Computed values

compound & space group & case & theory & surface energy [J/m²] \\
\hline
rhombohedral Cd$_{4}$HgSTe$_{4}$ & R3m, rhombohedral & (11-20) surface, 9.0 Å film & PET-OMAD-S (machine-learned potential) & 0.2 \\
YCo2Ga2 & I4/mmm & (100) surface, 8.0 Å film & MACE-MPA-0 (machine-learned potential) & 1.4 \\
orthorhombic PdAu & Pmma, orthorhombic & (100) surface, 4.7 Å film & DFT (r2SCAN) & 1.2 \\
monoclinic BiAlTe$_{3}$ & P2$_{1}$/m, monoclinic & (010) surface, 12.4 Å film & hybrid DFT (HSE06) & 0.1 \\